Simulation summary

Crystal; Symmetry; Theory; Remark; Result
monoclinic NaFeS2; #12; GGA-PBEsol; "not the ground state; doubtful"; "transverse speed of sound in a polycrystal 2.196 km/s; elastic Debye temperature 277.2 K"
tetragonal Ba2Ag2SeTeBr2; #99; HISS+SOC; -; bulk modulus 33 GPa